DFT results

We ran r²SCAN on Ga6Mn2Hf3 (Pmmn, #59) and found that its calculated E_gap is 0.00 eV. We ran r²SCAN on Al5Cu7Zr (Imm2, #44) and found that its calculated E_gap is 0.00 eV. We ran HSE on Sr3Ga2O6 (Cmce) and found that its calculated E_gap is 3.23 eV. When struvite-type TlMgPO4·6H2O is calculated with r2SCAN+rVV10, the calculated E_gap is 5.05 eV. We ran r2SCANh on HgCu2SiTe2Se2 (Fmm2, #42) and found that its calculated E_gap is 0.70 eV. When ZnC2O4N4H6 (Pc, #7) is calculated with an optimally tuned hybrid with spin-orbit coupling, the calculated E_gap is 8.82 eV. When CdAg2SiTe4 (I-4, #82) is calculated with HSE, the calculated E_gap is 1.44 eV. We ran HSE on Nb3SBr4Cl3 (P3m1, #156) and found that its calculated E_gap is 1.71 eV. We ran r²SCAN on ZnGeS3O12 (R3c, #161) and found that its calculated E_gap is 3.67 eV. When Tb2CTe (P63/mmc, #194) is calculated with HSE (remark: 4f levels left out), the calculated E_gap is 0.00 eV. We ran r2SCAN+U+rVV10 on Ba4CaCu2O9C (Pmm2, #25) and found that its calculated E_gap is 0.82 eV. We ran HSE on Pm2S3 (R-3c) (remark: 4f levels left out) and found that its calculated E_gap is 3.35 eV.